Calculated properties

According to PBE0-D3(BJ), gaseous SnCl3(NEtMe) has a dipole moment of 3.30 D, a highest occupied molecular orbital eigenvalue, ε$_{HOMO}$ of -7.15 eV, a theoretical ε$_{LUMO}$ − ε$_{HOMO}$ of 4.88 eV, a zero-point vibrational energy (ZPVE) of 299.4 kJ/mol, a standard molar entropy S°_m(298 K) of 470 J/(mol K) and an ω of the strongest IR band (harmonic) of 385 cm^-1.
According to DD-PBE0 on HSE06 geometries, the Ti$_{i}$ defect in GaN (gallium mononitride) (charge +2, spin 1, about C3v symmetry, nucleus: Ga with 4 N at 1.94 to 1.98 Å, 3.79 Å from the atom with the most spin, mean of 3 alike) has a nuclear quadrupole coupling constant (NQCC) of gallium-69 of 8.93 MHz and a N↑ − N↓ in the atom's Voronoi cell of 0.004 electrons.
At the DFT (PBEsol) level, tetragonal (P42/nmc) Hf$_{0.5}$Zr$_{0.5}$O$_2$:Bi with Bi at a cation-site fraction of 12.5% and compensating V_O at an O-site fraction of 3.12% (fully relaxed Hf$_{14}$Zr$_{14}$Bi$_4$O$_{62}$ supercell, one special quasi-random structure) (remark: the same calculation in r2SCAN+rVV10 missed its lab check; the tetragonal cell is distorted, and is tetragonal only on average) shows a direction-averaged clamped-strain static permittivity of 39.1, a lowest eigenvalue of the clamped static dielectric tensor of 25.1, an intermediate principal clamped static permittivity ε^S of 39.2 and an ε$_{max}$^S (static, largest principal value) of 53.0.
At the r2SCAN on r2SCAN+rVV10 geometries level, an N atom (bonded to H, C and Si) of intact adsorbed SiH2(NHtBu)2 on (111)-oriented CoSi$_2$ with a bare surface ending in the atomic planes Si, Co, Si (θ = 0.91 nm⁻²) (remark: at best metastable, as a reacted form is lower) shows a N Bader charge (ground state) of -1.62 e, a final-state Bader charge of N, including the core-hole charge of -1.41 e and an increase in the adsorbate's Bader electron population with the core hole (an overestimate of the charge transfer) of 0.37.